[r2SCAN] wurtzite GaN (P63mc), B on Ga's site next to interstitial Li, charge +1, Cs symmetry, local vibrational mode: the 6th highest of 9, in a phonon gap (remark: its lab check passed, but had no case like this): isotope shift of the harmonic wavenumber (¹⁰B in place of ¹¹B at the defect's B) = 4.0 cm-1, isotope shift of the harmonic wavenumber (¹⁵N in place of ¹⁴N at an N 1.79 Å from the defect's B) = -3.8 cm-1